an unsupported (010) nanosheet comprising 6 cationic layers of orthorhombic Pca21-HfO2 (c as the polar axis, uptake of 3 H2O per surface in a 26 Å² cell) was studied in one-shot HSE06 on r2SCAN+rVV10 orbitals and geometries (remark: not checked against measurements; some molecules are loosely bound and turn easily; sensitive to the arrangement of H; the k-mesh can miss a band edge), where its electron affinity (EA) from the bulk conduction band minimum, higher-vacuum-level face equals 0.94 eV and its depth of the bulk conduction band minimum below vacuum on the lower-vacuum-level side equals 0.90 eV.